{"formula": "bare monoclinic HfO2(-111)", "case": "ordered monolayer of the sulfonic acid C12H26O3S (R-SO3H → RSO3* + H*, R = dodecyl, H* on a surface anion)", "xc": "r²SCAN+rVV10 on rev-vdW-DF2 geometries", "remark": "this kind of calculation missed its lab check", "most favorable packing density by energy per molecule (2.29 or 4.58) [molecules/nm²]": 2.29}
{"formula": "clean (101) facet of anatase-phase TiO2", "case": "ordered monolayer of the thiol C4H10S (R-SH → RS* + H*, R = butyl, H* on a surface anion)", "xc": "r²SCAN+rVV10 on rev-vdW-DF2 geometries", "remark": "this kind of calculation missed its lab check; at one density or more, protons moved, so the layer isn't quite the equation's product", "surface density that minimises the energy per adsorbed molecule (2.58, 3.45 and 5.17 compared) [molecules/nm²]": 2.58}